DFT results

m-zirconium(IV) oxide, defect pair of a titanium substitutional on zirconium and a gallium substitutional on zirconium, charge -1, atom: Ti with 7 O at 1.88 to 2.40 Å, part of the defect
functional: r2SCAN
Bader charge of Ti (ground state): 2.32 e

a-ZrO2 between two TiN(001) contacts (5.2 extra O/nm²), Ti atom (bonded to 5 N at 2.00 to 2.16 Å and 1 F at 2.10 Å; bonded to the added F; in the electrode's outer plane) at F on O's site (1.9 Å into the amorphous ZrO2 from the electrode's outer plane) in a stack
functional: r2SCAN
remark: one small model of the interface
Bader charge of Ti (ground state): 1.97 e

an extra Ti atom in amorphous AlN, charge +3, mean over cells' lowest sites
functional: r2SCAN
remark: a learned potential made the glass; charge or spin leaves the guest in some cells
Bader charge of Ti: 1.78 e
net spin moment: 1 μB

clean TiN(100), surface Ti atom (bonded to 5 N, and to Cl of the adsorbate; 0.1 Å below the adsorbate-free surface's top heavy atom) beside the adsorbed product of the step AlMe2Cl → AlMeCl* + Me*, adsorbate coverage of 0.86 per nm²
functional: r²SCAN on r²SCAN+rVV10 geometries
remark: the program warned about the relaxation's electronic state; the product may have lower forms
Bader charge of Ti (ground state): 1.85 e
Bader charge of Ti (with the core hole, counting its charge): 1.47 e

4H-carborundum, defect pair of a titanium substitutional on silicon and an oxygen substitutional on carbon, 4H polytype, charge +2, on the C site with 4 Si at 1.88 to 1.90 Å and the Si site with 4 C at 1.88 to 1.89 Å, atom: Ti with 3 C at 1.97 to 2.01 Å and 1 O at 2.05 Å, part of the defect
functional: r2SCAN
Bader charge of Ti (ground state): 1.79 e

bare Rh(111), Ti atom (bonded to 4 O, and to Rh of the surface) of intact adsorbed Ti(OMe)4, coverage 1.01 per nm²
functional: r²SCAN on r²SCAN+rVV10 geometries
Bader charge of Ti (ground state): 2.02 e
Bader charge of Ti (with the core hole, counting its charge): 1.70 e
adsorbate's gain of Bader electrons with the core hole (which overstates the charge transfer): 1.07